Computed values

Within HSE06, a neutral Ti_{Ru} center in Ti2RuZn (space group P4/mmm, #123) (32-atom cell, from the pure elements) (remark: doubtful: it includes the strain energy of another functional's geometry) is found to have a formation energy E_f of 2.47 eV.

the (001) HfPdAu2 surface (space group Pmmn, #59) (5.0 Å film) was studied in MS0, where its electronic DOS in a window of about ±0.2 eV centered on the Fermi energy equals 0.490 states/eV per atom.

Zn substituting for Mg (site 1 of 2) in Mg3Sc9O2 (space group P-3m1) (1 in 6) was studied in PBEsol, where its electronic DOS in a window of about ±0.4 eV centered on the Fermi energy equals 0.961 states/eV per atom.

Within r²SCAN, the (110) Ir4PtAl5 surface (space group P4/mmm, #123) (4.1 Å film) is found to have an electronic DOS in a window of about ±0.2 eV centered on the Fermi energy of 0.568 states/eV per atom.